Calculated properties

formula & symmetry & functional & density of states within about 0.2 eV of the Fermi energy [states/eV per atom] \\
\hline
Sr₂Pt₂In & C2/c & r2SCAN+SOC & 0.349 \\